First-principles data

crystal, space group, case, method, remark, result
Sr₂SnI₆, "R3̄m, no. 166", "neutral hydrogen at an interstitial site (Hᵢ), 36-atom supercell, elemental reference states", HSE06+D3(BJ), doubtful: it includes the strain energy of another functional's geometry, defect formation enthalpy ΔHf 2.07 eV
Cu2ZnIn2Se2S3, Cm, -, r²SCAN, doubtful: the gap is so narrow that the bands may be crossed or inverted, calculated bandgap 0.12 eV
La₃InGa, "Fmmm, no. 69", -, LAK, -, calculated bandgap 0.00 eV
Hf₂N, "Pnnm, no. 58", "(001)-oriented surface, d_slab = 9.6 Å", BEEF-vdW, -, work function φ 3.55 eV
CaMg4Ag2, P42/mnm, "(001) surface, 4.5 Å film", HSE06, doubtful, D(E) averaged from about 0.2 eV below to about 0.2 eV above EF 0.334 states/eV per atom
CaZrTi₂O₇, "C2, no. 5", "fluorine dopant on an oxygen site (FO) (site 3 of 4), substituted fraction x = 1/21", HSE06, -, substitution energy 0.28 eV
CoNiPtCu₄, "C2/c, no. 15", -, EAM (force field), -, polycrystalline shear wave velocity 2.314 km s⁻¹; θD from the mean sound velocity 342.0 K
Sc₂GeSe₄, "R3m, no. 160", -, r2SCAN+rVV10, -, lattice parameter a 3.809 Å; unit cell dimension c 40.72 Å
InAlAsSb, Pmn21, "(110) surface, 15.0 Å film", HSE06, -, ionization potential 5.30 eV
ordered In₀.₅Al₀.₅Se, "C2/c, no. 15", "(001)-oriented surface, d_slab = 7.4 Å", r²SCAN, -, surface energy γ 0.48 J/m²
ordered Ba₀.₅Sr₁.₅Cu, "C2/m, no. 12", "(110)-oriented surface, d_slab = 12.5 Å", vdW-DF2, -, D(E) averaged from about 0.2 eV below to about 0.2 eV above EF 0.853 states/eV per atom
LaNb₂Al₄, "I4/mmm, no. 139", -, r2SCAN+SOC, -, cell volume per atom 19.4 Å3/atom
Pb7S6Te, R-3m, "Bi substituting for Pb (site 1 of 4), 4.76% Bi", r²SCAN, -, "lattice parameter a 4.285 Å; doped-site bond distance d_avg, averaged over the 6 nearest neighbours 3.009 Å; change in cell volume per atom 0.007 %"
ordered CuAl₀.₅Ga₀.₅Te₂, "C2, no. 5", -, r²SCAN, -, cell volume per atom 27.4 Å3/atom
ZrPd2Sb, P63/mmc, "neutral Zr vacancy, 32-atom cell", r2SCAN-L, -, D(E) averaged from about 0.4 eV below to about 0.4 eV above EF 0.585 states/eV per atom
ZrCoGe, "Pnma, no. 62", -, r²SCAN, -, D(E) averaged from about 0.4 eV below to about 0.4 eV above EF 0.667 states/eV per atom
Rb₄BeP₂, "R3̄m, no. 166", "(112̄0)-oriented surface, d_slab = 14.4 Å", sX-LDA, -, calculated lowest direct band-gap energy E_dir 0.514 eV
LaNiO₆I, "P312, no. 149", "(112̄0)-oriented surface, d_slab = 7.8 Å", r²SCAN, -, magnetization M 0.07 μ_B/atom
VPtS₄, "C2/m, no. 12", "freestanding sheet, 2L", rVV10, -, cleavage energy Ecl 0.51 J/m²
Mg2AuZn3, Fmmm, "neutral Mg vacancy (next to 4 Au, 2 Mg and 8 Zn), 36-atom cell", HSE06, -, D(E) averaged from about 0.4 eV below to about 0.4 eV above EF 0.259 states/eV per atom
Ru3CoRh2Al6, Cmmm, "Ir substituting for Co, 1 in 4", r²SCAN, -, "lattice parameter a 4.191 Å; length of lattice vector b 12.57 Å; unit cell dimension c 5.935 Å; doped-site bond distance d_avg, averaged over the 8 nearest neighbours 2.595 Å; change in cell volume per atom 0.571 %"
ZrCu₂Ga, "Fm3̄m, no. 225", -, HSE06, -, calculated bandgap 0.00 eV
Mg5PdIn, P4/mmm, "Hg substituting for In, 1 in 4", HSE06, -, substitution energy -0.16 eV
rocksalt DyS, -, "(110)-oriented surface, d_slab = 3.9 Å", r2SCAN+SOC, not the ground state; doubtful: it includes the strain energy of another functional's geometry, surface energy γ 1.07 J/m²
TiVSi4, C2/m, "(001) surface, 21.2 Å film", HSE06, doubtful: it includes the strain energy of another functional's geometry, surface energy γ 1.44 J/m²
AlNbCN, P3m1, "Hf substituting for Nb (next to 1 C and 4 N), 1 in 12", PBEsol, -, D(E) averaged from about 0.4 eV below to about 0.4 eV above EF 0.184 states/eV per atom
LiBa₂PtO₆, "Fm3̄m, no. 225", "neutral barium monovacancy (VBa), 40-atom supercell, elemental reference states", r²SCAN, -, defect formation enthalpy ΔHf 9.94 eV
Rh₃PtAl₄, "P4/mmm, no. 123", -, PET-MAD-S 1.6 (machine-learned potential), doubtful: it relaxed to a cell whose proportions differ from the given one's by over 8%, G_Hill 75.09 GPa; Young's modulus (Voigt–Reuss–Hill average) 196.7 GPa; elastic stiffness constant C11 226.5 GPa; elastic stiffness constant C12 148.8 GPa; elastic stiffness constant C13 141.5 GPa; elastic stiffness constant C33 236.4 GPa
KLiCrO₄, "I4̄, no. 82", -, PET-MAD-S 1.6 (machine-learned potential), doubtful: the cell is unstable against strain in DFT, elastic stiffness constant C11 48.20 GPa; elastic stiffness constant C12 24.01 GPa; elastic stiffness constant C13 26.32 GPa; elastic stiffness constant C33 35.82 GPa; elastic stiffness constant C44 -46.37 GPa
Fe₄Ge, "I4/m, no. 87", -, PBEsol, without LO-TO splitting, highest-frequency Γ mode without LO–TO splitting 312 1/cm
BeZn₃Te₄, "I4̄2m, no. 121", "(100)-oriented surface, d_slab = 14.9 Å", TM, doubtful: it includes the strain energy of another functional's geometry, surface energy γ 0.91 J/m²
Ag₂GeSSe₂, "Cmc2₁, no. 36", "antimony dopant on a germanium site (SbGe), substituted fraction x = 1/6", optPBE-vdW, doubtful: it includes the strain energy of another functional's geometry, substitution energy 0.51 eV